First-principles data

Q: What does DFT (PBEsol) give for Cl substituting for Ni at the (111) twin boundary in MnP-type NiSi (one solute atom per 1.14 nm²) (remark: not checked against measurements)?
A: The E<sub>seg</sub>,min (from a substitutional site in bulk NiSi, negative if bound) is -1.76 eV.